Formula, Symmetry, Case, Method, Remark, Lowest zone-centre optic mode frequency (negative when imaginary) [cm^-1]
HfTi3Se5O3, Pmm2, -, SevenNet-l3i5 (machine-learned potential), -, -124.4
α′-Ag3In, Pm-3m, +3% uniaxial strain along [001], DFT (LDA), "doubtful: the k-mesh, or the interpolation on it, may be too coarse", 98.48
ordered PbZr0.5Ti0.5O3, Pmm2, +1% biaxial strain in the (001) plane, MACE-MPA-0 (machine-learned potential), -, 36.48
AuScPb2, Fm-3m, -, DFT-PBE, -, 42.99